* Al3P2As (C222), neutral As-on-Al antisite (next to 2 As and 2 P), 24-atom cell: GGA-PBEsol mean outward shift of the defect site's first shell of neighbours 0.107 Å, largest shift of a host atom 0.138 Å
* tetragonal Al2 Bi1 Sb1 (P-4m2), neutral vacant Bi site (Va(Bi)), periodic cell with 32 atoms: DFT-LDA mean outward shift of the defect site's first shell of neighbours -0.587 Å, largest shift of a host atom 0.786 Å
* normal spinel MgIn2O4, neutral vacant In site (Va(In)), periodic cell with 28 atoms: r2SCAN meta-GGA mean outward shift of the defect site's first shell of neighbours 0.206 Å, largest shift of a host atom 0.247 Å
* orthorhombic I1 Sb1 Te2 (Pmma), neutral vacant I site (Va(I)), periodic cell with 32 atoms: r2SCAN meta-GGA mean outward shift of the defect site's first shell of neighbours -0.067 Å, largest shift of a host atom 0.256 Å
* cubic Ag1 Li3 (Fm-3m), neutral antisite Ag on the Li sublattice (Ag(Li)) (next to 8 Li), periodic cell with 32 atoms: r2SCAN meta-GGA mean outward shift of the defect site's first shell of neighbours -0.053 Å, largest shift of a host atom 0.053 Å
* ZrSnHf2Si4O16 (Immm), neutral Hf-on-Si antisite (site 2 of 2), 24-atom cell: GGA-PBE mean outward shift of the defect site's first shell of neighbours 0.203 Å, largest shift of a host atom 0.362 Å
* trigonal ordered GaSe0.75S0.25 (P3m1), neutral vacant S site (Va(S)), periodic cell with 32 atoms: PBE+D3(BJ) mean outward shift of the defect site's first shell of neighbours -0.145 Å, largest shift of a host atom 0.145 Å
* olivine-type MgAl2S4, neutral antisite Al on the Mg sublattice (Al(Mg)), periodic cell with 28 atoms: GGA-PBEsol mean outward shift of the defect site's first shell of neighbours -0.065 Å, largest shift of a host atom 0.089 Å